Formula & Space group & System & Theory & Remark & E$_{f}$ [eV/atom] & experiment \\
\hline
indium gallium aluminum antimonide (InGaAlSb$_{3}$) & P3m1 & - & DFT (LDA) & doubtful: it includes the strain energy of another functional's geometry & -0.13 & - \\
vanadium molybdenum gallium carbide (VMo$_{3}$Ga$_{2}$C$_{2}$) & P3m1 & - & PET-MAD-S 1.6 (machine-learned potential) & - & -0.27 & - \\
Ba2SiSe5 & Cm & - & AM05 & doubtful: it includes the strain energy of another functional's geometry & -1.22 & - \\
intermetallic CoNi$_{2}$Cu$_{2}$Al$_{5}$ & P4mm & - & optPBE-vdW & doubtful: it includes the strain energy of another functional's geometry & -0.45 & - \\
BeGeN$_{2}$ & Pna2$_{1}$ & - & DFT-r2SCAN & - & -0.76 & - \\
intermetallic Mg$_{5}$Rh$_{6}$Bi & Cmmm & - & DFT-HSE06 & doubtful: it includes the strain energy of another functional's geometry & -0.66 & - \\
intermetallic Nb$_{2}$Pt & I4/mcm & - & DFT-r2SCAN & - & -0.45 & - \\
tetragonal calcium titanate & - & - & DFT-PBEsol & - & -3.27 & CaTiO3 (orthorhombic perovskite, Pnma): formation enthalpy -1660.6 kJ/mol, or -3.4423 eV/atom (298 K) \\
Mg2Zn4Se4TeS & Cm & - & MACE-MPA-0 (machine-learned potential) & - & -0.85 & - \\
intermetallic Ca$_{8}$AuBi$_{5}$ & I$\bar{4}$ & - & DFT-PBEsol & - & -0.88 & - \\
SnGe$_{3}$Se$_{4}$S$_{4}$ & P1 & - & r²SCAN+D3(BJ) & - & -0.38 & - \\
Ba$_{2}$Bi$_{2}$LiAgS$_{2}$Se$_{4}$ & Amm2 & - & PET-OMAD-S+D3(BJ) (machine-learned potential) & - & -1.13 & - \\
Cu$_{4}$ZnCdGe$_{2}$Se$_{8}$ & Amm2 & - & BEEF-vdW & - & -0.35 & - \\
cadmium cyanamide & R$\bar{3}$m & - & DFT-PBEsol & - & 0.06 & - \\
La$_{2}$SeF$_{2}$Cl$_{2}$ & R$\bar{3}$m & freestanding sheet, number of layers: 1 & r²SCAN+D3(BJ) & - & -3.35 & - \\
Sc3MoN4 & P2/c & - & DFT-r2SCAN & - & -1.78 & - \\
intermetallic Au$_{3}$GaSn & P2$_{1}$/m & - & DFT-HSE06 & doubtful: it includes the strain energy of another functional's geometry & -0.11 & - \\
intermetallic VCo$_{4}$Ga$_{3}$ & I4/mmm & - & DFT-PBEsol & - & -0.34 & - \\
titanium niobium selenide (TiNbSe) & P4/nmm & freestanding sheet, number of layers: 1 & r²SCAN+rVV10 & - & -0.82 & - \\
intermetallic Pd$_{2}$AuSn$_{4}$ & R$\bar{3}$m & - & optPBE-vdW & doubtful: it includes the strain energy of another functional's geometry & -0.32 & - \\
thallium bismuth telluride (Tl$_{5}$BiTe$_{4}$) & C2/m & - & PET-MAD-S 1.6 (machine-learned potential) & - & -0.35 & - \\
intermetallic FeCoPt$_{5}$Ni$_{3}$ & Cm & - & OFR2 & doubtful: it includes the strain energy of another functional's geometry & -0.14 & - \\
intermetallic Mg$_{2}$ZrTi & P4mm & - & DFT (LDA) & doubtful: it includes the strain energy of another functional's geometry & 0.04 & - \\
Ca$_{3}$Ag$_{2}$AuPSb$_{2}$ & Amm2 & - & PET-OMat-S (machine-learned potential) & - & -0.69 & - \\